| crystal | system | functional | remark | binding energy (positive if bound) relative to a free NH radical (charge -1 before and after) [eV] |
|---|---|---|---|---|
| O vacancy with added NH near the interface of SiO2 on the polar faces of 4H-SiC | 0.7 Å from interface 2 on the amorphous SiO2 side, C-face (000-1) 4H-SiC/SiO2 interface | DFT-HSE06 | one site in one model; its rebonding leaves an atom further out short of a bond; not checked against measurements | 4.46 |